Within r2SCAN ΔSCF on r2SCAN+rVV10 geometries, a Cl atom (bonded to Ta, and to 2 Ru of the surface) of intact adsorbed TaCl5 on Ru(0001)-(2×2) with 0.25 ML of O in hcp sites (θ = 0.99 nm⁻²) (remark: its lab check passed, but had no case like this) is found to have a core-level Cl 2p3/2 binding energy (from the Fermi level, calibrated to one measured line) of 198.82 eV.
A Cl atom (bonded to Ti; accepting an H bond from O; one of 3 alike) of intact adsorbed TiCl4 on amorphous InGaZnO₄ surface at a coverage of 6.9 OH per nm² (θ = 0.86 nm⁻²) was studied in HSE06 ΔSCF on r2SCAN+rVV10 geometries (remark: its lab check passed, but had no case like this; one small patch, and a learned potential made the glass; the surface is metastable, as it has a lower form; a bond of the surface opens), where its core-level Cl 2p3/2 binding energy (from the vacuum level of the adsorbate-free surface, calibrated to one measured line) equals 203.61 eV.
A Cl atom (in Cl2Ta; bonded to Ta; accepting an H bond from O) of the adsorbed product of the step O-H* + (O)2TaCl3* → (O)3TaCl2* + HCl (earlier: TaCl5 binds at O-H and loses Cl as HCl, then the grafted group loses Cl as HCl to another O-H) on amorphous SiO₂ surface at a coverage of 4.1 OH per nm² (θ = 0.69 nm⁻²) was studied in r2SCAN ΔSCF on r2SCAN+rVV10 geometries (remark: its lab check passed, but had no case like this; one small patch, and a learned potential made the glass; the surface is metastable, as it has a lower form; the product may have lower forms), where its core-level Cl 2p3/2 binding energy (from the vacuum level of the adsorbate-free surface, calibrated to one measured line) equals 204.95 eV.
Within PBEsol ΔSCF on r2SCAN+rVV10 geometries, a Cl atom (bonded to Si; Cl-Si 2.36 Å; one of 2 alike) of intact adsorbed SiMeCl3 on amorphous Al₂O₃ surface at a coverage of 7.2 OH per nm² (θ = 0.90 nm⁻²) (remark: its lab check passed, but had no case like this; one small patch, and a learned potential made the glass; the surface is metastable, as it has a lower form; at best metastable, as a reacted form is lower; a bond of the surface opens) is found to have a core-level Cl 2p3/2 binding energy (from the vacuum level of the adsorbate-free surface, calibrated to one measured line) of 203.16 eV.
Within PBEsol ΔSCF on r2SCAN+rVV10 geometries, a Cl atom (bonded to Si of the surface) of reacted SiHCl3 (split into Cl2HSi (on Si) and Cl (on Si)) on bare Si(100) p(2×2) surface with tilted dimers (θ = 0.85 nm⁻²) (remark: its lab check passed, but had no case like this; other products may be lower) is found to have a core-level Cl 2p3/2 binding energy (from the vacuum level of the adsorbate-free surface, calibrated to one measured line) of 203.99 eV.
Within RPBE ΔSCF on r2SCAN+rVV10 geometries, a Cl atom (bonded to 3 Ir of the surface) of reacted WCl6 (split into Cl5W (on Ir) and Cl (on Ir)) on bare Ir(111) (coverage 0.98 per nm²) (remark: its lab check passed, but had no case like this; other products may be lower) is found to have a core-level Cl 2p3/2 binding energy (from the Fermi level, calibrated to one measured line) of 198.73 eV.
A Cl atom (in Cl4Ta; bonded to Ta, and to Hf of the surface; Cl-Ta 2.44 Å, Cl-surface Hf 2.81 Å) of the adsorbed product of the step O-H* + TaCl5 → O-TaCl4* + HCl on monoclinic HfO₂(1̄11) hydroxylated to 2.3 bridged and 2.3 terminal OH groups/nm² (θ = 0.76 nm⁻²) was studied in PBEsol ΔSCF on r2SCAN+rVV10 geometries (remark: its lab check passed, but had no case like this; the product may have lower forms), where its core-level Cl 2p3/2 binding energy (from the vacuum level of the adsorbate-free surface, calibrated to one measured line) equals 203.72 eV.
A Cl atom (bonded to 3 Mo of the surface; one of 2 alike) of reacted Cl2 (split into 2 × Cl (on Mo)) on Mo(110), with half a layer of O in threefold hollows (2×1) (coverage 0.89 per nm²) was studied in r2SCAN ΔSCF on r2SCAN+rVV10 geometries (remark: other products may be lower), where its core-level Cl 2p3/2 binding energy (from the Fermi level, calibrated to one measured line) equals 198.92 eV.